Crystal; Symmetry; System; Functional; Remark; Result
Ru3CoNi2; Cm; -; PBEsol; -; "density of states within about 0.2 eV of the Fermi level 1.082 states/eV per atom; shear modulus (Hill average) 160.0 GPa; Young's modulus (Hill average) 406.7 GPa; Poisson's ratio (Hill average) 0.271; longitudinal speed of sound in a polycrystal 6.746 km/s; transverse speed of sound in a polycrystal 3.781 km/s"
Mg4La5Al; P4/mmm; (110)-oriented surface, 5.5 Å slab; HSE12s; -; density of states within about 0.2 eV of the Fermi level 1.195 states/eV per atom
Cr2B; -; (010) film, about 7 Å thick; r2SCAN; -; density of states within about 0.2 eV of the Fermi level 1.035 states/eV per atom
Co2Pt2Cu3; C2/m; (100)-oriented surface, 10.2 Å slab; HISS; -; "density of states within about 0.2 eV of the Fermi level 0.297 states/eV per atom; spin polarisation near the Fermi level -18.89 %; largest spin moment on one atom 2.528 μB"
HfFeGe; I4/mmm; (100)-oriented surface, 7.5 Å slab; r2SCAN; -; "density of states within about 0.2 eV of the Fermi level 0.785 states/eV per atom; spin polarisation near the Fermi level -15.82 %; largest spin moment on one atom 2.657 μB"
Ag9Cu; Pmmm; (110)-oriented surface, 4.6 Å slab; LDA; -; density of states within about 0.2 eV of the Fermi level 0.286 states/eV per atom
Fe2Co3; -; thin (0001)-oriented layer, approx. thickness: 10 Å, orientation: {111} (parent cubic basis), substitution: Ru for outermost Fe; BEEF-vdW; -; "density of states within about 0.2 eV of the Fermi level 1.465 states/eV per atom; spin polarisation near the Fermi level -24.28 %; largest spin moment on one atom 1.617 μB"
Cu2SnTe3; Imm2; (010)-oriented surface, 12.9 Å slab; WC; -; density of states within about 0.2 eV of the Fermi level 0.103 states/eV per atom
Ti2NbRh3; P4/mmm; -; HSE06; -; density of states within about 0.2 eV of the Fermi level 0.757 states/eV per atom
RhPt3; Pm-3m; (111)-oriented surface, 6.7 Å slab; LDA; -; density of states within about 0.2 eV of the Fermi level 2.301 states/eV per atom
Pd2NiAu; R-3m; (10-10) surface, 4.8 Å film; r2SCAN; -; "density of states within about 0.2 eV of the Fermi level 0.661 states/eV per atom; spin polarisation near the Fermi level -45.36 %; largest spin moment on one atom 1.141 μB"
BaY3Ru; Pmma; (001) surface, 19.9 Å film; PBEsol; -; density of states within about 0.2 eV of the Fermi level 1.047 states/eV per atom
LaBi3; I4/mmm; (100)-oriented surface, 9.4 Å slab; LDA; -; density of states within about 0.2 eV of the Fermi level 0.649 states/eV per atom
Ru2RhCoAl4; R3m; (11-20)-oriented surface, 4.2 Å slab; r2SCAN+SOC; -; "density of states within about 0.2 eV of the Fermi level 0.660 states/eV per atom; largest spin moment on one atom 1.732 μB; largest orbital moment on one atom, in size 0.067 μB"
HfTi2VO8; Immm; (010)-oriented surface, 9.8 Å slab; HSE06; doubtful: the run may have ended in a false, metastable or unconverged electronic or spin state; "density of states within about 0.2 eV of the Fermi level 0.130 states/eV per atom; spin polarisation near the Fermi level 100 %"
YNi2Zn4; I4/mmm; -; PBEsol; -; "density of states within about 0.2 eV of the Fermi level 0.487 states/eV per atom; shear modulus (Hill average) 53.88 GPa; Young's modulus (Hill average) 140.9 GPa; elastic constant C11 189.3 GPa; elastic constant C12 119.3 GPa; elastic constant C13 55.36 GPa"
Ti4MoBi; C2/m; (100) surface, 14.3 Å film; HSE06; -; density of states within about 0.2 eV of the Fermi level 0.556 states/eV per atom
MgRuAs; P-62m; (10-10)-oriented surface, 11.6 Å slab; r2SCAN+SOC; -; density of states within about 0.2 eV of the Fermi level 0.574 states/eV per atom
EuHgPb; P63mc; (10-10)-oriented surface, 4.3 Å slab; HSE06; doubtful; density of states within about 0.2 eV of the Fermi level 0.468 states/eV per atom
ScNb2B6; P6/mmm; (10-10)-oriented surface, 18.6 Å slab; EV93; -; density of states within about 0.2 eV of the Fermi level 0.221 states/eV per atom
Sc3Mo4; I4/mmm; (100)-oriented surface, 7.9 Å slab; BEEF-vdW; -; density of states within about 0.2 eV of the Fermi level 1.573 states/eV per atom
Fe3SnGe; -; thin (10-11)-oriented layer, thickness ≈ 8 Å, indices referred to the ordered cell, Os substituted for the outermost Fe; mBEEF; -; "density of states within about 0.2 eV of the Fermi level 0.586 states/eV per atom; spin polarisation near the Fermi level -11.27 %; largest spin moment on one atom 2.414 μB"
ZrMnGe; -; (001) film, about 14 Å thick (on the ordered crystal's own axes), with Ta for the outermost Zr; HSE06; -; "density of states within about 0.2 eV of the Fermi level 0.349 states/eV per atom; spin polarisation near the Fermi level -4.49 %; largest spin moment on one atom 2.979 μB"
Ti8In; I4/mmm; (100) surface, 13.3 Å film; PBEsol; -; density of states within about 0.2 eV of the Fermi level 1.539 states/eV per atom
La5In3; I4/mcm; (100)-oriented surface, 12.7 Å slab; HISS; -; density of states within about 0.2 eV of the Fermi level 0.829 states/eV per atom
Hf4BiAsP2; P-6m2; (11-20)-oriented surface, 9.3 Å slab; r2SCAN; -; density of states within about 0.2 eV of the Fermi level 0.360 states/eV per atom
Sc2Se; P63/mmc; -; LDA; -; density of states within about 0.2 eV of the Fermi level 1.782 states/eV per atom
MgY3Pd2CuAl2; Amm2; -; vdW-DF-C09; -; density of states within about 0.2 eV of the Fermi level 0.632 states/eV per atom
Ti2NbPt3; Imma; (001) surface, 17.7 Å film; PBEsol; -; "density of states within about 0.2 eV of the Fermi level 0.980 states/eV per atom; largest spin moment on one atom 0.016 μB"
Fe2Ni3Cu; P4/mmm; (110) surface, 3.5 Å film; PBEsol+SOC; -; "density of states within about 0.2 eV of the Fermi level 1.168 states/eV per atom; largest spin moment on one atom 3.043 μB; largest orbital moment on one atom, in size 0.072 μB"
NbAu4; I4/m; (110)-oriented surface, 4.5 Å slab; PBEsol; -; density of states within about 0.2 eV of the Fermi level 0.902 states/eV per atom
MgZr; -; thin (001)-oriented layer, approx. thickness: 10 Å, orientation: {100} (parent cubic basis), substitution: Zn for outermost Mg; HSE06; -; density of states within about 0.2 eV of the Fermi level 0.774 states/eV per atom